Calculations on C diffusion along the coincidence interface of Mo(110) with β-Si$_{3}$N$_{4}$(0001) (commensurate 15:2 interface supercell, rotated 19.5°, Si$_{3}$N$_{4}$ strained 3.6%/1.5%) with RPBE (remark: the same calculation in r2SCAN missed its lab check; an idealized interface; some host atoms leave their sites in the lowest form) yield an interstitial carbon energy relative to the most stable carbon state there of 0.00 eV. Calculations on In_Si at the C-core Lomer edge dislocation in SiC (F$\bar{4}$3m, no. 216) (Burgers vector 1/2⟨110⟩, line along ⟨110⟩, glide plane (001), core structure: 5/7 ring, one defect per 12.3 Å of line) with r²SCAN (remark: the crystal between the cell's cores is strongly sheared) yield an In nearest-neighbour distance at the dislocation core (q = -1) of 2.21 Å, a net atomic charge of In at the dislocation core from Löwdin population analysis, charge state -1 of 0.65 e, a separation between the most favourable binding site and the centre of the dislocation core in charge state -1 of 3.0 Å and an excess Voronoi volume, in the undecorated dislocation core, of the lowest-energy site for defect charge -1 of 19.8 %. With r2SCAN with HSE06 band edges + a polaron self-interaction correction, we obtain for Zr on the Al site (Zr$_{Al}$) in ordered In$_{0.5}$Al$_{0.5}$P (P$\bar{4}$m2, no. 115) (remark: such peaks were too low in GaN; this method missed its lab check on levels) a luminescence peak if a centre of charge 0 captures a hole radiatively of 1.32 eV. Calculations on Sc on the Zn site (Sc$_{Zn}$) in zincblende ZnS (spin magnetic moments of 0 and 1 μB in charge states +1 and 0, respectively) with r²SCAN (remark: such values missed their lab check) yield a 0 K emission peak width (FWHM) for capture of a VBM hole by the 0 charge state of 0.23 eV.